monoclinic Al₅Be₄B₁₁O₂₈ [P2] by DD-r²SCANH -> calculated band gap 11.3 eV